When the neutral v$_{Al}$ defect in AlSc$_3$Y$_2$N$_6$ [C2] (supercell size: 48 atoms, reference: pure elements) is calculated with mBEEF (remark: doubtful: it includes the strain energy of another functional's geometry), the formation energy E$_f$ is 6.84 eV. We ran hybrid DFT (HSE06) on the FrAsH (010) surface [C2/m] (thickness t = 5.7 Å) and found that its calculated VBM–CBM gap is 1.08 eV. We ran DFT (r2SCAN) on the Sc$_2$Ca$_2$Sb$_2$P (100) surface [I4/mmm] (thickness t = 9.7 Å) and found that its ⟨d$_{NN}$⟩ is 2.724 angstrom, its film thickness measured between the outermost atomic centers is 8.205 angstrom and its closest atom–atom distance is 2.434 angstrom. When the Re$_4$YSi$_2$ (001) surface [P4$_2$/mnm] (thickness t = 10.3 Å) is calculated with HSE12s, the calculated VBM–CBM gap is 0.00 eV. When the (100) face of Sr$_2$ZnWO$_6$ (strontium zinc tungstate) [I4/m] (thickness t = 5.5 Å) is calculated with HSE12s, the ionization potential (IP) is 6.18 eV. We ran SevenNet-l3i5 (machine-learned potential) on VNb$_2$Ta$_3$As$_3$P$_3$ [C2] and found that its G$_{VRH}$ is 78.48 GPa, its modulus of elasticity (Hill average) is 204.3 GPa and its ν (Hill average) is 0.302. We ran DFT (r2SCAN) on AgSbS$_2$ (silver antimony sulfide) [Pnma] and found that its orientationally averaged effective hole mass (harmonic average) is 1.412 m0. When a (010) film of LaNi2Zn5 (about 7 Å thick (on the ordered crystal's own axes), with Mg for the outermost Zn) is calculated with hybrid DFT (HSE06), the DOS within ~0.2 eV of E$_F$ is 0.481 states/eV per atom. We ran TM on the Ga$_{C}$ defect in Sr$_2$CN$_2$ClBr [Cm] (x_Ga = 12.5%) and found that its net magnetic moment of the simulation cell (spin only) is 1 μ_B and its maximum spin magnetic moment on a single atom is 0.459 μ_B. We ran r2SCAN+SOC on Ag$_5$Pd$_2$ [C2/m] and found that its DOS within ~0.4 eV of E$_F$ is 0.265 states/eV per atom. We ran DFT (r2SCAN) on the Al$_2$NiNb (100) surface [I$\bar{4}$m2] (thickness t = 5.7 Å) and found that its specific surface energy is 2.03 J/m2. When TaVB3 [Cmcm] is calculated with DFT-PBEsol, the Debye temperature from elastic constants is 779.9 K.